DFT results

Compound, Symmetry, Case, Theory, DFT (RPBE) adsorption energy for H* [eV]
Zr4N, Cmce, "(001) face, slab: large", RPBE, -1.22